Calculated properties

| Crystal | Symmetry | System | Functional | Remark | Result |
|---|---|---|---|---|---|
| Cd2Zn2S3Se | R3m, #160 | - | LDA | - | direction-averaged hole mass mh (harmonic mean) 0.279 m_e; isotropic shear modulus μ (Hill approximation) 23.96 GPa; polycrystalline Young's modulus (Hill) 64.50 GPa; elastic stiffness coefficient c11 105.3 GPa; elastic stiffness coefficient c12 50.94 GPa |
| hexagonal TiB2 | - | - | PBEsol | - | N(E) within ~0.4 eV of EF 0.136 states/eV per atom |
| InGa4PAs4 | R3m, #160 | - | HSEsol | - | atomic volume 22.8 Å^3/atom |
| Mg2ZrGeN4 | Pmn2_1, #31 | - | PET-OMat-S (machine-learned potential) | - | B0 132 GPa |
| Cu2MnSiS3Te | Cm, #8 | - | HSE06 | not the ground state | magnetic moment per atom 0.62 μ_B/atom |
| barium lutetium telluride BaLuTe2 | R-3m, #166 | - | HSE06 | - | N(E) within ~0.2 eV of EF 0.404 states/eV per atom; mean carrier speed at the Fermi energy 6.272 10⁵ m/s |
| Ge3Si2C | I-4m2, #119 | ε_biax = +1% in the (001) plane | r2SCAN | - | atomic volume 18.2 Å^3/atom |
| ordered Si0.5Sn0.5 | P3m1, #156 | +2.4% biaxial strain in (10-10), no Poisson relaxation | PBEsol | - | mean nearest-neighbor separation 2.590 angstrom; minimum first-shell distance around Si 2.528 angstrom; first-shell Si bond distance (max.) 2.660 angstrom |
| zinc vanadium oxide ZnVO3 | Cmcm, #63 | - | HISS | doubtful | conduction-band effective mass 1.83 m_e |
| ordered CGe0.5Si3.5 | R3m, #160 | - | PBEsol+SOC | - | N(E) within ~0.2 eV of EF 0.136 states/eV per atom |
| ThSe2Cl2 | C2/m, #12 | +3% biaxial strain in (001), no Poisson relaxation | rVV10 | - | elastic strain energy 11.82 meV atom⁻¹; avg. in-plane stress (+ = tension) 2.008 GPa |
| Sr2MgBi2 | Cmc21 | - | r²SCAN+D3(BJ) | - | calculated E_gap 0.99 eV |
| CuInGeTe3Se | P1, #1 | - | LDA | - | calculated minimum direct energy gap 0.353 eV |
| ordered GaP0.5Sb0.5 | C2/m, #12 | - | LDA | - | calculated E_gap 0.00 eV |
| potassium sodium lithium antimonide KNaLiSb | R3m, #160 | - | PBEsol | doubtful: the gap is so narrow that the bands may be inverted | conduction-band effective mass 0.09 m_e |
| yttrium zirconium nitride Y2ZrN3 | P-3m1, #164 | - | PET-OMAD-S (machine-learned potential) | - | frequency of the lowest Γ-point optical mode (negative values denote imaginary frequencies) 138.0 cm⁻¹ |
| InNbO4 | Cmcm | - | PBEsol | - | formation energy -2.17 eV atom⁻¹ |
| radium palladium chloride RaPdCl6 | R-3m, #166 | - | PBEsol | doubtful | conduction-band effective mass 0.49 m_e |
| W2GaC | R3m | - | SevenNet-0 (machine-learned potential) | - | elastic stiffness coefficient c44 31.19 GPa; Poisson's ratio (Hill) 0.387; vL (polycrystal) 4.334 km/s; polycrystalline shear wave velocity 1.858 km/s; elastic-constant Debye temperature TD 263.1 K |
| ordered Al0.5Ga0.5Te | Cm, #8 | - | rVV10 | - | atomic volume 31.7 Å^3/atom |
| Co9Al2Ga | Immm | - | r2SCAN | - | N(E) within ~0.4 eV of EF 0.749 states/eV per atom; spin polarisation near the Fermi level -60.36 %; isotropic shear modulus μ (Hill approximation) 91.70 GPa; polycrystalline Young's modulus (Hill) 236.1 GPa; highest Γ-point phonon frequency of the simulation cell 365.4 cm⁻¹; largest on-site spin moment 2.162 μB |
| LaAuZnGa2 intermetallic | I-4m2, #119 | at the lattice parameters of LaCuZnGa2 | HSEsol | - | frequency of the lowest Γ-point optical mode (negative values denote imaginary frequencies) 48.48 cm⁻¹ |
| MgSeO4 | I-4, #82 | - | PET-OMAD-S (machine-learned potential) | - | atomic volume 18.7 Å^3/atom |
| TiNiCo4 intermetallic | F-43m, #216 | - | EAM (force field) | - | frequency of the lowest Γ-point optical mode (negative values denote imaginary frequencies) -43.92 cm⁻¹ |